compound, space group, system, theory, result, experiment
stannite-type Cu2ZnGeTe4, -, -, r2SCAN meta-GGA, second-order elastic constant C44 35.57 GPa; ν_VRH 0.292; longitudinal wave velocity of the polycrystalline aggregate 3.872 km s⁻¹; S-wave velocity of the polycrystalline material 2.098 km s⁻¹; θD from the mean sound velocity 231.8 K, -
BaSrHf2O6, Fm-3m, -1.2% biaxial strain in the (001) plane, r2SCAN meta-GGA, "average in-plane normal stress (+ tensile, − compressive) -5.224 GPa", -
InLuO3, R32, -, DFT (PBE), frequency of the lowest Γ-point optical mode (negative values denote imaginary frequencies) 114.5 1/cm, -
BaHgPbSe3, P-6, at 2 GPa, PBE+rVV10L, V/N 31.4 Å³ per atom, -
Ru3CN2, Amm2, on the lattice of Ta3CN2, DFT (PBEsol), DOS near EF (about ±0.2 eV) 0.735 states/eV per atom, -
SiO2, C2/c, -1.5% uniaxial strain along [100], r2SCAN meta-GGA, electron band mass 0.54 m_e, "SiO2 (amorphous): electron mass = 0.5 m_e (film, tunnelling effective mass, thermally grown thin oxide, Fowler-Nordheim tunnelling)"
ordered Sn1.25Si0.75C, Pm, -, DFT-LDA, DOS near EF (about ±0.4 eV) 0.116 states/eV per atom, -
PtAu, R-3m, -, DFT (PBE), V/N 16.6 Å³ per atom, -